DFT results

antipolar Pbca HfO₂ (010) slab in vacuum (5 cation layers), indexing cell: 10.0 × 5.2 × 5.0 Å, adsorbates: none | r²SCAN+rVV10 (remark: not checked against measurements) | layer-averaged cation Bader charge (cation layer 1 from the surface, mean of top and bottom) 2.57 e | layer-averaged cation Bader charge (cation layer 2 from the surface, mean of top and bottom) 2.65 e | layer-averaged cation Bader charge (cation layer 3 from the surface, mean of top and bottom) 2.66 e
Pca2_1 Hf₀.₅Zr₀.₅O₂ (011) slab in vacuum (8 cation layers), c-axis polarization, alternating hafnium and zirconium planes, uptake of 4 H₂O per face, negative face gaining 1 H⁺ from the positive face, both per 37 Å² cell | r²SCAN+rVV10 (remark: not checked against measurements) | average cation Bader charge in cation layer 1 (counted from the positive polar surface) 2.66 e | average cation Bader charge in cation layer 2 (counted from the positive polar surface) 2.68 e | average cation Bader charge in cation layer 3 (counted from the positive polar surface) 2.67 e | average cation Bader charge in cation layer 4 (counted from the positive polar surface) 2.67 e | average cation Bader charge in cation layer 5 (counted from the positive polar surface) 2.67 e | average cation Bader charge in cation layer 6 (counted from the positive polar surface) 2.67 e
unsupported (101) slab of rutile GeO₂ (space group P42/mnm) containing 6 cation layers, double-sided adsorption, 1 NH₃ per side per (2×1) cell of 46 Å² | r²SCAN+rVV10 (remark: not checked against measurements) | layer-averaged cation Bader charge (cation layer 1 from the surface, mean of top and bottom) 2.47 e | layer-averaged cation Bader charge (cation layer 2 from the surface, mean of top and bottom) 2.59 e | layer-averaged cation Bader charge (cation layer 3 from the surface, mean of top and bottom) 2.59 e
M-phase (P21/c) ZrO₂ (111) film with 3 layers of metal ions and vacuum on both sides, H₂O adsorbed on both faces, 4 per 49 Å² on each | r²SCAN+rVV10 (remark: not checked against measurements) | layer-averaged cation Bader charge (cation layer 1 from the surface, mean of top and bottom) 2.68 e | layer-averaged cation Bader charge (cation layer 2 from the surface, mean of top and bottom) 2.68 e